Calculated properties

HSE06 predicts that V2MoCrN4 (P-6m2, #187) has a second-order elastic constant C33 of 904.2 GPa, a second-order elastic constant C44 of 283.4 GPa, a Poisson's ratio from the Hill-averaged bulk and shear moduli of 0.213, a vL (polycrystal) of 9.997 km s⁻¹, an aggregate shear-wave velocity VS of 6.039 km s⁻¹ and a θD from the mean sound velocity of 970.5 K.

r2SCAN gives TaPd (P4/nmm, #129) an a-axis lattice constant of 3.291 Å, a unit cell dimension c of 6.073 Å, a volumetric mass density of 14.51 g/cm³, a mean NN distance of 2.699 Å, a shortest center-to-vertex distance in the Ta coordination polyhedron of 2.699 Å and a distance from Ta to its farthest first-shell neighbor of 3.291 Å.

PBEsol gives Hf6AlGa2N3 (C2/m) a ΔEf of -1.1 eV/atom.

HSE06 predicts that Ba6Bi3N2 (I4/mmm, #139) (remark: doubtful: it relaxed to a cell whose proportions differ from the given one's by over 8%) has a ΔEf of -0.6 eV/atom.

PBEsol predicts that Co3Pd (P-6m2, #187) (no spin) has a density of states within about 0.2 eV of the Fermi energy of 3.074 states/eV per atom and a Fermi velocity averaged over the Fermi surface of 1.606 10⁵ m/s.

HSE06 gives KMg4As3 (R-3m, #166) a calculated band gap of 1.5 eV.

PBEsol gives BaSrYFeO6 (F-43m, #216) (remark: doubtful: the gap is so narrow that the bands may be inverted) an electron effective mass of 0.76 m_0.

PET-OMAD-S (machine-learned potential) predicts that MoRh8 (I4/mmm) has a second-order elastic constant C44 of 202.4 GPa, a Poisson's ratio from the Hill-averaged bulk and shear moduli of 0.246, a vL (polycrystal) of 6.351 km s⁻¹, an aggregate shear-wave velocity VS of 3.685 km s⁻¹ and a θD from the mean sound velocity of 509.6 K.

HSE06 predicts that NaMg2InSe4 (C2, #5) (remark: doubtful: it includes the strain energy of another functional's geometry) has an energy difference ΔE with respect to the I-42m ordered configuration of 12.43 meV per atom.

PBEsol gives Pd3InSn2 (P6_3/mmc, #194) a density of states within about 0.4 eV of the Fermi energy of 0.513 states/eV per atom.

LDA predicts that C18H12P4 (P-1, #2) has a calculated minimum direct band gap of 0.992 eV.

MACE-MPA-0 (machine-learned potential) predicts that SnGe2SiS8 (P-4, #81) has a bulk modulus B of 22 GPa.